r²SCAN molecular dynamics gives the recoil ejection of NH from the surface of β-Si3N4(0001) with 6.0 F and 6.0 NH per nm² (kick along the outward normal to the group NH as a whole, which has 2 N-Si bonds to the surface and whose N lies 1.32 Å below the highest atom, 1.50 nm² cell at 0 K, one trajectory after a recoil of 12.06 eV) an atomic-sphere magnetic moment of the NH group at t = 4.46 fs of 0.00 μ_B, an atomic-sphere magnetic moment of the NH group at t = 9.73 fs of 0.00 μ_B, an atomic-sphere magnetic moment of the NH group at t = 16.45 fs of 0.38 μ_B, an atomic-sphere magnetic moment of the NH group at t = 24.87 fs of 0.88 μ_B, an atomic-sphere magnetic moment of the NH group at t = 35.13 fs of 0.97 μ_B and an atomic-sphere magnetic moment of the NH group at t = 47.59 fs of 1.12 μ_B.